Simulation summary

## TlYbBr3 in Pm-3m
r²SCAN results
remark: 4f levels left out
G_VRH: 12.86 GPa
E_VRH: 33.36 GPa
elastic constant C11: 62.93 GPa
elastic constant C12: 9.68 GPa
elastic constant C44: 7.52 GPa

## AlCu₅Pt₂ in C2/m
EAM (force field) results
G_VRH: 38.11 GPa
E_VRH: 104.5 GPa
Poisson's ratio (Hill): 0.371
longitudinal sound speed in the polycrystalline material: 3.897 km s⁻¹
shear sound speed (polycrystalline): 1.762 km s⁻¹
Θ_D (elastic): 255.4 K

## BaInZn in C2/m
PET-OMAD-S (machine-learned potential) results
G_VRH: 19.03 GPa
E_VRH: 47.73 GPa
Poisson's ratio (Hill): 0.254
longitudinal sound speed in the polycrystalline material: 3.019 km s⁻¹
shear sound speed (polycrystalline): 1.734 km s⁻¹
Θ_D (elastic): 189.4 K

## CoCuSe₄Sn in Imma, on the lattice of CuCoSnS4
r²SCAN results
G_VRH: 41.30 GPa
E_VRH: 114.0 GPa
Poisson's ratio (Hill): 0.380
longitudinal sound speed in the polycrystalline material: 5.372 km s⁻¹
shear sound speed (polycrystalline): 2.360 km s⁻¹

## Nb2Ni3Co in R-3m
MACE-MPA-0 (machine-learned potential) results
G_VRH: 86.91 GPa
E_VRH: 230.3 GPa
elastic constant C11: 325.8 GPa
elastic constant C12: 160.1 GPa
elastic constant C13: 156.7 GPa
elastic constant C33: 384.0 GPa

## BeCd₃STe₃ in R3m
PET-OMAD-S (machine-learned potential) results
G_VRH: 16.57 GPa
E_VRH: 44.59 GPa
elastic constant C11: 75.16 GPa
elastic constant C12: 40.39 GPa
elastic constant C13: 31.02 GPa
elastic constant C33: 78.22 GPa

## Au₂BiSr₂ in Cmmm
MACE-MPA-0 (machine-learned potential) results
G_VRH: 14.86 GPa
E_VRH: 39.24 GPa
Poisson's ratio (Hill): 0.320
longitudinal sound speed in the polycrystalline material: 2.523 km s⁻¹
shear sound speed (polycrystalline): 1.297 km s⁻¹
Θ_D (elastic): 140.3 K

## MoNb in Imm2
PET-OMAD-S (machine-learned potential) results
G_VRH: 62.30 GPa
E_VRH: 169.4 GPa
Poisson's ratio (Hill): 0.359
longitudinal sound speed in the polycrystalline material: 5.436 km s⁻¹
shear sound speed (polycrystalline): 2.547 km s⁻¹
Θ_D (elastic): 336.5 K
observed: Nb0.5Mo0.5 (alloy, bcc, Im-3m): Debye temperature 380 K (calorimetric)

## MoCo3Si5 in I-4m2
PET-OMat-S (machine-learned potential) results
G_VRH: 72.40 GPa
E_VRH: 189.6 GPa
elastic constant C11: 278.8 GPa
elastic constant C12: 96.68 GPa
elastic constant C13: 122.9 GPa
elastic constant C33: 249.2 GPa

## ordered Mg₀.₂Cd₀.₄Zn₀.₄O in P1
SevenNet-0 (machine-learned potential) results
G_VRH: 30.70 GPa
E_VRH: 84.20 GPa
Poisson's ratio (Hill): 0.371
longitudinal sound speed in the polycrystalline material: 5.260 km s⁻¹
shear sound speed (polycrystalline): 2.378 km s⁻¹
Θ_D (elastic): 330.7 K

## ordered Ga₀.₂₅Al₀.₇₅P₀.₇₅Sb₀.₂₅ in R3m
MACE-MPA-0 (machine-learned potential) results
G_VRH: 40.25 GPa
E_VRH: 103.7 GPa
elastic constant C11: 142.0 GPa
elastic constant C12: 54.03 GPa
elastic constant C13: 47.52 GPa
elastic constant C33: 154.5 GPa

## Al₅Pt₂Ta in I4/mmm, on the lattice of TaNi2Al5
MACE-MPA-0 (machine-learned potential) results
G_VRH: 95.31 GPa
E_VRH: 255.5 GPa
elastic constant C11: 342.7 GPa
elastic constant C12: 205.5 GPa
elastic constant C13: 229.3 GPa
elastic constant C33: 402.1 GPa

## Ca2MnCl6 in R-3
BEEF-vdW results
G_VRH: 8.42 GPa
E_VRH: 21.62 GPa
elastic constant C11: 48.60 GPa
elastic constant C12: 14.04 GPa
elastic constant C13: 7.04 GPa
elastic constant C33: 17.64 GPa

## CsCdIrCl6 in P312, on the lattice of CsMgIrCl6
GGA-PBEsol results
G_VRH: 6.89 GPa
E_VRH: 18.89 GPa
elastic constant C11: 37.82 GPa
elastic constant C12: 22.29 GPa
elastic constant C13: 17.28 GPa

## Al₄BaO₇ in C2/c
rigid-ion Morse (force field) results
G_VRH: 37.79 GPa
E_VRH: 99.55 GPa
Poisson's ratio (Hill): 0.317
longitudinal sound speed in the polycrystalline material: 6.132 km s⁻¹
shear sound speed (polycrystalline): 3.173 km s⁻¹
Θ_D (elastic): 447.8 K

## CCoFe₂Sc in P4/mmm
SevenNet-l3i5 (machine-learned potential) results
remark: doubtful: the cell is unstable against strain in DFT
G_VRH: 66.32 GPa
E_VRH: 181.0 GPa
elastic constant C11: 347.0 GPa
elastic constant C12: 161.2 GPa
elastic constant C13: 147.3 GPa
elastic constant C33: 403.3 GPa